r2SCAN+rVV10 gives rock-salt CaO with 8 Zn for Ca in 16 formula units (one quasi-random cell, stress-free, space group P1) (remark: not checked against measurements) an average length of the bonds to zinc of 2.118 Å, a minimum bond length around Zn of 1.972 Å, an effective coordination number (ECN) of zinc of 4.8, a maximum Zn displacement from the ideal position of 0.30 Å, an average length of the bonds to calcium of 2.325 Å and a minimum bond length around Ca of 2.186 Å.